1. the gas-phase dissociative electron attachment e⁻ + CHFClBr → CHClBr + F⁻: CCSD(T)//ωB97X-D3(BJ) (remark: not checked against measurements) thermochemical onset at 0 K 1.25 eV
2. gas-phase reaction WF6 + Si(OCH3)(OSiH3)3 → W(OSi(OSiH3)3)F5 + CH3F, second reactant: a molecular model of a methoxy group; surface modeled: silica: PW6B95-D3(BJ)//ωB97X-D3(BJ) (remark: not checked against measurements) activation enthalpy at 298 K relative to the separated reactants on the singlet surface 206.6 kJ mol⁻¹
3. gaseous AlH2(PH3), name: dihydrido(phosphine)aluminium: ωB97M-V//ωB97X-D3(BJ) Al(3p) character of the hole left by vertical ionisation 57 %, Al(3s) character of the hole left by vertical ionisation 17 %, H(1s) character of the hole left by vertical ionisation 13 %, share of the vertical-ionization hole orbital not accounted for by the isolated atoms' occupied shells 8 %, r.m.s. radius of the orbital that loses an electron on vertical ionisation 1.9 Å
4. NiAl (Pm-3m), Cr on Al's site at the antiphase boundary on (110), with a shift of 1/2[1-11], after sliding sideways from the ideal structure: DFT-r2SCAN (remark: not checked against measurements) segregation energy at the site closest to the fault plane (negative = bound) -0.096 eV
5. the gas-phase reaction AuMe(PH3) → AuMe + PH3: a collision-limit estimate on ωB97M(2)//PBE0-D3(BJ) (remark: not checked against measurements) log10 of an upper bound on the high-pressure rate constant in s⁻¹ at 200 °C 0.6, log10 of an upper bound on the high-pressure rate constant in s⁻¹ at 300 °C 3.4, log10 of an upper bound on the high-pressure rate constant in s⁻¹ at 400 °C 5.4
6. the gas-phase dissociation GaHMe2⁺ → GaMe2⁺ + H: ωB97M-V//ωB97X-D3(BJ) (remark: not checked against measurements) ΔE_diss(0 K) 0.39 eV
7. monoclinic (P21/c) HfO₂ with Si on 12.5% of the cation sites, the dopants successively filling adjacent cation planes perpendicular to the polar phase's b axis, variable-cell relaxation to zero stress, Hf₂₈Si₄O₆₄ supercell: DFT-HSE06 (remark: the monoclinic phase is strongly distorted) orientationally averaged static dielectric constant, clamped cell 17.3, lowest eigenvalue of the clamped static dielectric tensor 14.7, ε_2^S (static, ε_1^S ≤ ε_2^S ≤ ε_3^S, principal values) 17.3, ε_max^S (static, largest principal value) 19.8
8. Ir (single atom) / free-standing pristine hexagonal SiO₂ bilayer: RPBE on r2SCAN+rVV10 geometries (remark: the same calculation in r2SCAN+rVV10 missed its lab check; the top is a crossing of two electronic states) ΔE_TS for atom permeation, referenced to the gas-phase atom 1.05 eV
9. gas-phase reaction CF3CHO → CF3 + HCO: PBE0-D3(BJ) (remark: not checked against measurements) 298 K enthalpy of reaction 331.8 kJ mol⁻¹, Δ_rS(298 K, 1 bar) 174 J/(mol K)
10. CaCu5-type LaCu₅, (101̄0) single crystal, transport along [0001], fully diffuse surface scattering (p = 0): r2SCAN + a Boltzmann size-effect model (remark: not checked against measurements; its bulk resistivity comes from a calculation that missed its lab check; the phonons aren't converged) resistivity at 295 K for a film thickness of 5 nm 18.5 micro-ohm cm, resistivity at 295 K for a film thickness of 10 nm 16.6 micro-ohm cm, resistivity at 295 K for a film thickness of 20 nm 15.6 micro-ohm cm
11. bare (111) face of copper, reaction Ru(EtCp)2 → C14H17Ru* + H* (by C-H scission; Ru(EtCp)2 = bis(ethylcyclopentadienyl)ruthenium) at a full inhibitor layer of CF3COOH (bound by CF3COOH → C2O2F3* + ½ H2; 6.1 per nm²), less one molecule per cell,, in-plane cell area 1.48 nm², pressure of the gas 10 Pa: transition-state theory on rev-vdW-DF2//r2SCAN+rVV10 (remark: not checked against measurements; assumes that the H is carried off; the adsorbed precursor is ionized, so this holds only at about one per cell; with estimated vibrations) log10 of the net rate per site in s⁻¹ at 150 °C, ignoring competing reactions -7.6, log10 of the net rate per site in s⁻¹ at 250 °C, ignoring competing reactions -6.3, log10 of the net rate per site in s⁻¹ at 350 °C, ignoring competing reactions -5.3
12. substrate-free 1L 2H-MoSe₂ containing an intralayer Ni interstitial: r2SCAN+rVV10 equilibrium charge state at midgap 0.00 e
13. In1 P1, V_{P} defect, energetically preferred configuration in each charge state: DFT-HSE06 E(3+/+) - E_VBM 0.26 eV, rate of change with pressure of E_T − E_V for the (+3/+1) level -114 meV/GPa, pressure coefficient of the (+3/+1) transition level relative to the conduction band, as depth below the CBM 203 meV/GPa
14. bare Mo(110), reaction MoOCl4 → MoOCl3* + Cl* at a full inhibitor layer of pyridine (bound by pyridine → C5H4N* + ½ H2; 4.6 per nm²), less one molecule per cell,, 1.54 nm² cell: optB88-vdW//r2SCAN+rVV10 (remark: not checked against measurements; the inhibitors move aside, over an unknown barrier) ΔE_rxn (separated reactants → adsorbed products) -3.27 eV
15. process BCl₂(OSiH₃)(g) + e⁻ → BCl₂(g) + SiH₃O⁺(g, rearranged) + 2e⁻: B2GP-PLYP-D3(BJ)//ωB97X-D3(BJ) (remark: not checked against measurements) thermochemical onset at 0 K 12.53 eV
16. uncovered W(110) substrate, one impact of a neutral 50 eV Ar atom, incident along the normal, on a line that passes 0.87 Å from W at the top and 0.84 Å from W 2.1 Å below the top, slab at 0 K, at the moment of the greatest force on the projectile: RPBE on r2SCAN geometries (remark: not checked against measurements; one trajectory, not a mean) E_pot relative to the resting slab plus the isolated projectile 30.17 eV
17. one Cr adatom on freestanding intact graphene with the in-plane lattice expanded by 4% biaxially: r2SCAN+rVV10 (remark: this method missed its lab check) binding energy at the global-minimum site with respect to the free atom, positive if bound 0.60 eV, ΔE_TS for atom permeation, referenced to the gas-phase atom 5.55 eV, most favourable site energy per Cr atom relative to bulk Cr 3.14 eV, formation energy of the pass-through transition state, referenced to bulk Cr 9.29 eV
18. amorphous indium zinc oxide with an atomic In:Zn ratio of 1:2, In atom (bonded to 5 O; 3.56 Å from the defect) at interstitial H (charge -1; as a hydroxyl; nearest metals Zn at 2.3 Å, Zn at 2.6 Å, Zn at 2.6 Å, Zn at 2.6 Å and Zn at 2.7 Å): DFT-r2SCAN (remark: not checked against measurements; a learned potential made the glass; it may ionize in a larger cell; metals trap two of the electrons, and in HSE06 such forms are almost never as stable as charge +1; without the cell's charged background, about 0.2 eV higher per unit of positive charge; with the core hole its sign may differ) initial-state In 1s core-level binding energy shift relative to the In average in the defect-free film -0.29 eV, initial-state contribution to the In 1s binding energy shift, referenced to the same atom with no defect present 0.01 eV
19. a-Al₂O₃ slab with 7.2 surface OH per nm², reaction C2H5O* + H* → EtOH at a full inhibitor layer of ethanol (bound by EtOH + OH* → C2H5O* + H2O; 5.4 per nm²), supercell area of 1.11 nm²: r2SCAN+rVV10 (remark: this method missed its lab check on layers' densities and losses; one patch of a glass that a learned potential made; the slab has a lower form) ΔE‡ 0.31 eV, reaction energy to the adsorbed products 0.05 eV, reaction energy to the separated products 0.92 eV, E_des of the gaseous product 0.87 eV
20. Ga1 In1 O4 Zn1 (P2/m, No. 10), N_{O} defect, no cation disorder, O site with first shell of 3 In + 1 Zn at mean distance 2.12 Å, net spin moment 0 μB in charge state +5 and 1 μB in charge state +4: HISS (remark: it has rearranged away from the named sites; an unsure charge correction; from an extrapolated curve; such barriers missed their lab check, and real ones can be far lower) classical barrier for electron capture at charge state +5 (configuration-coordinate diagram) 0.40 eV
21. aminated monoclinic HfO₂(001) surface carrying 3.8 μ-NH₂ and 3.8 μ-OH groups per nm², etch step *Hf + *OH + HI(g) → *Hf-I + H2O(g) (HI turning OH into H2O), cell area 1.06 nm²: rev-vdW-DF2//r2SCAN+rVV10 (remark: not checked against measurements; other bonds change too; the surface is metastable, as it has a lower form) reverse barrier from the adsorbed products 1.09 eV, overall barrier height with desorption, max(E_j − E_i) for state j after state i 2.09 eV
22. amorphous oxide with a metal composition of In:Ga:Zn = 5:1:6, In atom (bonded to 6 O; 2.82 Å from the defect) at interstitial H (charge -1; as a hydroxyl; nearest metals Zn at 2.3 Å, Zn at 2.4 Å, Zn at 2.8 Å, Zn at 2.8 Å and In at 2.8 Å): DFT-r2SCAN (remark: such values missed their lab check, which had only other elements; a learned potential made the glass; it may ionize in a larger cell; metals trap two of the electrons, and in HSE06 such forms are almost never as stable as charge +1; includes a lasting rearrangement of the glass) quadrupole coupling constant C_Q of ¹¹⁵In 178 MHz, quadrupole asymmetry parameter η 0.74
23. parallel bilayer WS₂ on the sliding pathway with initial state AbA BcB and final state AbA CaC, -4% in-plane biaxial strain, sites labeled bottom to top, uppercase for anions and lowercase for cations: rev-vdW-DF2 (remark: not checked against measurements) cell parameter a (kept at the isolated-layer value, including the applied strain) 3.043 Å, change in the electrostatic potential step (top vacuum minus bottom vacuum) 92.9 mV, switchable 2D polarisation (half the magnitude of the change in vertical dipole per unit area) 0.411 pC/m, monolayer (1L) 2D stiffness C11 203.2 N/m, monolayer (1L) 2D stiffness C12 40.4 N/m
24. reaction TaH2Cp2* → TaHCp2* + H* on Si-terminated TaSi2(10-12): harmonic transition-state theory on RPBE//rev-vdW-DF2 (remark: the barrier may be too low, as DFT didn't follow the whole path; the barrier may be far too high, as the path may not begin at the reactant's lowest pose) log10(k_1/s⁻¹), forward step, T = 200 °C 5.1, log10(k_1/s⁻¹), forward step, T = 300 °C 6.6, log10(k_1/s⁻¹), forward step, T = 400 °C 7.6, log10 k_b (s⁻¹ per site, unit coverages) at 300 °C 7.6
25. the reaction SiHF* → SiF* + H* on Si-terminated MnP-type RhSi(011) (axes b < a < c): optB88-vdW//rev-vdW-DF2 (remark: the same calculation in rev-vdW-DF2 missed its lab check) E_TS − E_IS, with the adsorbed reactant as initial state 0.45 eV
26. Rh (Fm3̄m, No. 225), freestanding 1.1-nm-thick (111)-oriented thin film, slab of 5 atomic layers, ordered N adlayer (8 atoms/nm²) on the top surface, 300 K, transport along [12̄1]: DFT-r2SCAN (remark: not checked against measurements; magnetic here, unlike the bulk, perhaps spuriously; functionals differ widely on its moments; the adsorbed layer is unstable against desorbing as molecules) Sharvin conductance per unit width 22.3 G₀/nm, ballistic conductance normalised to cross-sectional area 1.58 ×10¹⁵ S/m², bulk-normalized ballistic conductance per area 0.683, conductivity relative to bulk at the same constant relaxation time 0.469, ratio of majority-spin to total ballistic conductance 47 %, ballistic conductance ratio G/G_clean (same crystallographic direction) 0.908
27. Mo(CO)₅* on a-TiO₂ (4.1 OH/nm², formed via Mo(CO)₆ → Mo(CO)₅* + CO), reaction Mo(CO)5* + H2 → Mo(CO)4(H2)* + CO, in-plane cell area 1.46 nm², pressure of the gas 10 Pa: transition-state theory on ωB97M-V//r2SCAN+rVV10 (remark: not checked against measurements; one patch of a glass that a learned potential made; the ligand could probably leave far faster unaided) log10 of the net rate per site in s⁻¹ at 150 °C, ignoring competing reactions -4.7, log10 of the net rate per site in s⁻¹ at 250 °C, ignoring competing reactions -2.5, log10 of the net rate per site in s⁻¹ at 350 °C, ignoring competing reactions -1.0, log10 of the net rate per site in s⁻¹ at 450 °C, ignoring competing reactions 0.0
28. clean Si(111)-2×2 with adatoms, band of the wag of SiH2 bonded to two Si (one mode per cell) at the reacting site after the step Si2H6(g) → Si2H5* + H* (at an adatom and the nearest rest atom (bare Si and bare Si)), 1.5 nm² cell: DFT-PBEsol (remark: not checked against measurements; the product may have lower forms) IR band intensity per simulation cell (electric field along the surface normal) 19 km/mol
29. amorphous Ga₂O₃ (a-Ga₂O₃), Ga atom (bonded to 5 O; 2.94 Å from the defect) at an O vacancy holding one H (charge -1; as H on metal; the missing O was bonded to 3 Ga; nearest metals Ga at 1.8 Å, Ga at 1.9 Å, Ga at 2.4 Å, Ga at 3.3 Å and Ga at 3.6 Å): HSE06 on r2SCAN geometries (remark: such values missed their lab check; a learned potential made the glass; metals trap two of the electrons, and in HSE06 such forms are almost never as stable as charge +1) ⁷¹Ga QCC (C_Q) 13.3 MHz
30. La2Ru3Ge5 (Ibam), r2SCAN structure, axes c < a < b: DFT-HSE06 G/A (ballistic) across (001) 0.112 ×10¹⁵ S/m², G/A (ballistic) across (100) 0.0747 ×10¹⁵ S/m², G/A (ballistic) across (010) 0.0471 ×10¹⁵ S/m², G/A (ballistic) across (110) 0.0678 ×10¹⁵ S/m², G/A (ballistic) across (101) 0.108 ×10¹⁵ S/m², G/A (ballistic) across (011) 0.103 ×10¹⁵ S/m²
31. low-k organosilicate glass (SiCOH) with a 2:3 CH3:Si ratio (Si₂₇C₁₈O₄₅H₅₄ supercell), reaction Si-O + NH3 → Si-NH2 + H-O of one molecule with one Si-O bond, lowest among the bonds of this kind examined: r2SCAN on r2SCAN+rVV10 geometries (remark: barely checked against measurements; the glass is a bond-switching model; probably about 0.2 eV too low, to judge by coupled cluster on molecules) E_TS (vs. free gas + empty glass) 1.13 eV
32. reactant complex of the gas-phase oxidative addition Rh(acac)(cod) + HI → RhH(acac)(cod)I, singlet; acac: acetylacetonate, cod: 1,5-cyclooctadiene: PW6B95-D3(BJ)//ωB97X-D3(BJ) (remark: not checked against measurements) H − H(separated reactants) at 298 K -38.4 kJ mol⁻¹